DFT results

Calculations on ordered MgGe0.5Si0.5N2 (Pmn21, #31) with r²SCAN+rVV10 yield a calculated density of 3.85 g/cm3, an E_hull (compound itself excluded from the hull) of 54 meV atom⁻¹ and a cohesive energy of the solid of 5.01 eV/atom.

With r2SCAN, we obtain for Sc5Ir2Ga5 (Immm, #71) a calculated density of 7.35 g/cm3, an E_hull (compound itself excluded from the hull) of 36 meV atom⁻¹, a cohesive energy of the solid of 4.86 eV/atom and a DOS at EF of 0.61 per eV per atom.

Calculations on L12 Pt3Ag (Pm-3m, #221) with r2SCAN yield a calculated density of 18.42 g/cm3, an E_hull (compound itself excluded from the hull) of 44 meV atom⁻¹, a cohesive energy of the solid of 4.97 eV/atom and a DOS at EF of 0.81 per eV per atom.

Calculations on CdAlSbTe (R3m, #160) with r²SCAN+rVV10 yield a calculated density of 5.11 g/cm3, an E_hull (compound itself excluded from the hull) of 15 meV atom⁻¹ and a cohesive energy of the solid of 2.96 eV/atom.

Calculations on CuGaF6 (R-3, #148) with r²SCAN+U yield a calculated density of 4.63 g/cm3 and an E_hull (compound itself excluded from the hull) of 14 meV atom⁻¹.

Calculations on Y2MgSe4 (Fd-3m) with r2SCAN yield a calculated density of 4.37 g/cm3, an E_hull (compound itself excluded from the hull) of 2 meV atom⁻¹ and a cohesive energy of the solid of 4.85 eV/atom.

Calculations on UIr2Si2 (I4/mmm) with r2SCAN yield a calculated density of 13.64 g/cm3, an E_hull (compound itself excluded from the hull) of -98 meV atom⁻¹, a cohesive energy of the solid of 6.79 eV/atom and a DOS at EF of 0.38 per eV per atom.

Calculations on cristobalite-type BAsO4 (I-4, #82) with r²SCAN+rVV10 yield a calculated density of 3.71 g/cm3, an E_hull (compound itself excluded from the hull) of -53 meV atom⁻¹ and a cohesive energy of the solid of 5.33 eV/atom. Measurements on it find a density of 3.64 g/cm³.

With PBEsol, we obtain for LaAu3In4 (P4/mmm, #123) a calculated density of 10.59 g/cm3, an E_hull (compound itself excluded from the hull) of 16 meV atom⁻¹ and a DOS at EF of 0.42 per eV per atom.

With r²SCAN+rVV10, we obtain for BaSnSb2 (Pnma) a calculated density of 5.96 g/cm3, an E_hull (compound itself excluded from the hull) of 93 meV atom⁻¹, a cohesive energy of the solid of 3.41 eV/atom and a DOS at EF of 0.10 per eV per atom.

With r2SCAN, we obtain for MgPd4 (I4/m) a calculated density of 9.87 g/cm3, an E_hull (compound itself excluded from the hull) of 1 meV atom⁻¹, a cohesive energy of the solid of 4.01 eV/atom and a DOS at EF of 0.99 per eV per atom.

Calculations on Nd3BiO6 (Ia-3) with r2SCAN yield a calculated density of 7.11 g/cm3 and an E_hull (compound itself excluded from the hull) of 42 meV atom⁻¹.

Calculations on Y2Ir2O7 (Fd-3m, #227) with r2SCAN yield a calculated density of 8.52 g/cm3, an E_hull (compound itself excluded from the hull) of -26 meV atom⁻¹, a cohesive energy of the solid of 6.14 eV/atom and a DOS at EF of 0.24 per eV per atom.

Calculations on Mn3Fe4V6O24 (P-1, #2) with r²SCAN+U+rVV10 yield a calculated density of 3.85 g/cm3 and an E_hull (compound itself excluded from the hull) of 16 meV atom⁻¹.

With r²SCAN+U, we obtain for Ba2CaCoNb2F14 (C2/c, #15) a calculated density of 4.74 g/cm3 and an E_hull (compound itself excluded from the hull) of 159 meV atom⁻¹.

Calculations on Ag2CuMnO4 (P2/m, #10) with r²SCAN+U yield a calculated density of 6.90 g/cm3 and an E_hull (compound itself excluded from the hull) of -37 meV atom⁻¹.

With r²SCAN+U, we obtain for SrMgFe(PO4)2 (P-1, #2) a calculated density of 3.84 g/cm3 and an E_hull (compound itself excluded from the hull) of 8 meV atom⁻¹.

Calculations on Mn4Co5Ga (P4/mmm) with r2SCAN yield a calculated density of 8.37 g/cm3, an E_hull (compound itself excluded from the hull) of 60 meV atom⁻¹, a cohesive energy of the solid of 4.08 eV/atom and a DOS at EF of 0.63 per eV per atom.

Calculations on Cu3HfTe4 (Pmc21, #26) with rev-vdW-DF2 yield a calculated density of 7.45 g/cm3 and a DOS at EF of 0.302 per eV per atom.

Calculations on Ti5Al3C (P63/mcm) with PBEsol yield a calculated density of 4.12 g/cm3, an E_hull (compound itself excluded from the hull) of 80 meV atom⁻¹ and a DOS at EF of 0.81 per eV per atom.

Calculations on Y2MnFeO6 (P21/c, #14) with r²SCAN+U yield a calculated density of 5.65 g/cm3 and an E_hull (compound itself excluded from the hull) of 20 meV atom⁻¹.

With r²SCAN+U, we obtain for Li2CoGeO4 (Pc, #7) a calculated density of 4.00 g/cm3 and an E_hull (compound itself excluded from the hull) of -29 meV atom⁻¹.

Calculations on NaInNb(PO4)3 (R-3, #148) with r2SCAN yield a calculated density of 3.48 g/cm3, an E_hull (compound itself excluded from the hull) of -4 meV atom⁻¹ and a cohesive energy of the solid of 5.50 eV/atom.

Calculations on permingeatite (Cu3SbSe4) with r²SCAN+rVV10 yield a calculated density of 5.85 g/cm3, an E_hull (compound itself excluded from the hull) of 2 meV atom⁻¹, a cohesive energy of the solid of 3.47 eV/atom and a DOS at EF of 0.23 per eV per atom. Experimentally, Cu3SbSe4 (I-42m) has a density of 6 g/cm³ (298 K, pycnometric).

Calculations on Ti2Cu (I4/mmm, #139) with r2SCAN yield a calculated density of 5.80 g/cm3, a cohesive energy of the solid of 4.54 eV/atom and a DOS at EF of 0.445 per eV per atom.

Calculations on Ta2GaSb3 (P-4m2, #115) with r2SCAN yield a calculated density of 10.83 g/cm3, an E_hull (compound itself excluded from the hull) of 91 meV atom⁻¹, a cohesive energy of the solid of 4.53 eV/atom and a DOS at EF of 0.30 per eV per atom.

With r²SCAN+U+rVV10, we obtain for Co10Ge3O16 (R-3m) a calculated density of 5.99 g/cm3 and an E_hull (compound itself excluded from the hull) of -8 meV atom⁻¹.

With r2SCAN, we obtain for K2CdSiO4 (Pca21) a calculated density of 3.73 g/cm3, an E_hull (compound itself excluded from the hull) of 1 meV atom⁻¹ and a cohesive energy of the solid of 4.57 eV/atom.

With r2SCAN, we obtain for In11Se16 (P-4m2, #115) a calculated density of 5.63 g/cm3, an E_hull (compound itself excluded from the hull) of 21 meV atom⁻¹, a cohesive energy of the solid of 3.15 eV/atom and a DOS at EF of 0.15 per eV per atom.

Calculations on MgV4O10 (Amm2) with r²SCAN+U yield a calculated density of 3.18 g/cm3 and an E_hull (compound itself excluded from the hull) of 67 meV atom⁻¹.

Calculations on CaPbF6 (Fm-3m) with r2SCAN yield a calculated density of 3.74 g/cm3, an E_hull (compound itself excluded from the hull) of 8 meV atom⁻¹ and a cohesive energy of the solid of 4.14 eV/atom.

With r²SCAN+rVV10, we obtain for GeBr2F2 (C2/c, #15) a calculated density of 3.74 g/cm3, an E_hull (compound itself excluded from the hull) of 19 meV atom⁻¹ and a cohesive energy of the solid of 3.36 eV/atom.